trigonal Sn<sub>3</sub>Si<sub>8</sub>Ge [#157] by PET-OMat-S (machine-learned potential) => Hill shear modulus 41.07 GPa, aggregate Young's modulus Y (VRH) 101.5 GPa, ω<sub>max</sub>(Γ) of the simulation cell 440.3 cm^-1, ΔE<sub>mix</sub> vs. P3m1 SnGe<sub>3</sub> and P3m1 SnSi<sub>3</sub> 5.158 meV atom⁻¹, Poisson's ratio (Voigt–Reuss–Hill average) 0.236, Vickers hardness H<sub>V</sub> from an empirical formula 6.202 GPa
monoclinic Fe<sub>2</sub>Pt<sub>3</sub>Ni [#10] by SevenNet-0 (machine-learned potential) => Hill shear modulus 50.98 GPa, aggregate Young's modulus Y (VRH) 139.2 GPa, Poisson's ratio (Voigt–Reuss–Hill average) 0.365, v<sub>L</sub> (polycrystal) 3.972 km s⁻¹, polycrystalline transverse sound velocity 1.831 km s⁻¹, elastic-constant Debye temperature T<sub>D</sub> 256.3 K
tetragonal CsRb<sub>3</sub>Au<sub>4</sub> [#123] by PET-MAD-S 1.6 (machine-learned potential) => Hill shear modulus 10.83 GPa, aggregate Young's modulus Y (VRH) 26.10 GPa, stiffness matrix element C11 28.54 GPa, stiffness matrix element C12 3.69 GPa, stiffness matrix element C13 10.86 GPa, stiffness matrix element C33 25.23 GPa
tetragonal AgFeAs [#129] by MACE-MPA-0 (machine-learned potential) => Hill shear modulus 28.72 GPa, aggregate Young's modulus Y (VRH) 79.26 GPa, stiffness matrix element C11 167.1 GPa, stiffness matrix element C12 77.47 GPa, stiffness matrix element C13 81.72 GPa, stiffness matrix element C33 172.8 GPa
rhombohedral BiSbSeTe<sub>2</sub> [#160] by PET-MAD-S 1.6+D3(BJ) (machine-learned potential) => Hill shear modulus 19.40 GPa, aggregate Young's modulus Y (VRH) 48.52 GPa, stiffness matrix element C11 68.28 GPa, stiffness matrix element C12 20.34 GPa, stiffness matrix element C13 19.82 GPa, stiffness matrix element C33 42.58 GPa
Ga4PAs2Sb [P-42m] by GGA-PBE => Hill shear modulus 37.87 GPa, aggregate Young's modulus Y (VRH) 93.39 GPa, stiffness matrix element C11 94.96 GPa, stiffness matrix element C12 40.08 GPa, stiffness matrix element C13 40.14 GPa, stiffness matrix element C33 94.05 GPa
LaYTaNbO8 [C2] by MACE-MPA-0 (machine-learned potential) => Hill shear modulus 56.41 GPa, aggregate Young's modulus Y (VRH) 147.9 GPa, ω<sub>max</sub>(Γ) of the simulation cell 770.9 cm^-1, ΔE<sub>mix</sub> vs. C2 LaYNb<sub>2</sub>O<sub>8</sub> and C2 LaYTa<sub>2</sub>O<sub>8</sub> 1.448 meV atom⁻¹, Poisson's ratio (Voigt–Reuss–Hill average) 0.311, v<sub>L</sub> (polycrystal) 5.634 km s⁻¹
hexagonal HfZrN<sub>2</sub> [#187] by PET-MAD-S 1.6 (machine-learned potential) => Hill shear modulus 172.8 GPa, aggregate Young's modulus Y (VRH) 412.4 GPa, stiffness matrix element C11 463.9 GPa, stiffness matrix element C12 87.05 GPa, stiffness matrix element C13 101.0 GPa, stiffness matrix element C33 517.4 GPa
monoclinic CoIrNi<sub>2</sub>Si<sub>8</sub> [#12] by PET-OMat-S (machine-learned potential) => Hill shear modulus 41.24 GPa, aggregate Young's modulus Y (VRH) 114.1 GPa, ω<sub>max</sub>(Γ) of the simulation cell 395.9 cm^-1, ΔE<sub>mix</sub> vs. R-3m CoNiSi<sub>4</sub> and R-3m IrNiSi<sub>4</sub> 1.413 meV atom⁻¹, Poisson's ratio (Voigt–Reuss–Hill average) 0.383, v<sub>L</sub> (polycrystal) 6.033 km s⁻¹
rhombohedral GaAl<sub>3</sub>AsSb<sub>3</sub> [#160] by GGA-PBE => Hill shear modulus 30.48 GPa, aggregate Young's modulus Y (VRH) 76.34 GPa, stiffness matrix element C11 96.25 GPa, stiffness matrix element C12 31.33 GPa, stiffness matrix element C13 25.61 GPa, stiffness matrix element C33 104.4 GPa
tetragonal FeCo<sub>2</sub>Ni [#123] by EAM (force field) => Hill shear modulus 57.16 GPa, aggregate Young's modulus Y (VRH) 153.4 GPa, stiffness matrix element C11 192.1 GPa, stiffness matrix element C12 145.0 GPa, stiffness matrix element C13 146.8 GPa, stiffness matrix element C33 190.2 GPa
InGa2AlSb4 [P3m1] by PET-MAD-S 1.6+D3(BJ) (machine-learned potential) => Hill shear modulus 26.09 GPa, aggregate Young's modulus Y (VRH) 66.51 GPa, stiffness matrix element C11 87.03 GPa, stiffness matrix element C12 33.52 GPa, stiffness matrix element C13 24.47 GPa, stiffness matrix element C33 104.0 GPa